Simulation summary

r2SCAN ΔSCF on r2SCAN+rVV10 geometries run on clean α-Al2O3(0001) slab, S atom (bonded to O and Al of the surface) of adsorbed atomic S, surface coverage 0.73 nm⁻² (remark: not checked against measurements; less sure, as electrons probably drifted into a level that the hole pulls down) finished: S 2p3/2 binding energy shift relative to S bonded to 2 H in gas-phase H2S = -2.51 eV, final-state effect on the S 2p3/2 core-electron binding energy shift from S bonded to 2 H in gaseous H2S = -2.27 eV